Simulation summary

compound  system  theory  remark  log10(r$_{net}$ / s⁻¹) per site at 150 °C, competing reactions neglected  log10(r$_{net}$ / s⁻¹) per site at 250 °C, competing reactions neglected  log10(r$_{net}$ / s⁻¹) per site at 350 °C, competing reactions neglected  log10(r$_{net}$ / s⁻¹) per site at 450 °C, competing reactions neglected
amorphous SiO$_{2}$ with 4.1 OH/nm²  reaction Al(iBu)3 → AlC8H18* + C4H9* (Al(iBu)3 = triisobutylaluminium), A = 1.45 nm², P = 10 Pa  transition-state theory on optB88-vdW//r2SCAN+rVV10  r2SCAN+rVV10 missed its lab check on sticking probabilities; one patch of a glass that a learned potential made; the product can fall back, so it assumes a further step that takes 1 s; the slab has a lower form; with estimated vibrations  -2.4  0.0  -0.3  -1.1